Computed values

## Pb2Zn2S3Se (R3m)
MACE-MPA-0+D3(BJ) (machine-learned potential) results
lowest Γ-point phonon frequency excluding acoustic modes (imaginary reported as negative): 39.18 1/cm